Calculated properties

With SevenNet-l3i5 (machine-learned potential), we obtain for Hg2MgSe3 (Imm2, orthorhombic) a bulk elastic modulus of 42 GPa.
Calculations on Cd3Se2Te (I-4m2, tetragonal) with PBEsol (remark: doubtful: it relaxed to a cell whose proportions differ from the given one's by over 8%) yield a bulk elastic modulus of 48 GPa.
With MACE-MPA-0 (machine-learned potential), we obtain for Ru5IrTa2Si4 (I4/mmm, tetragonal) a bulk elastic modulus of 285 GPa.
Calculations on Ga2CoTi (Cmcm, orthorhombic) with MACE-MPA-0 (machine-learned potential) yield a bulk elastic modulus of 139 GPa.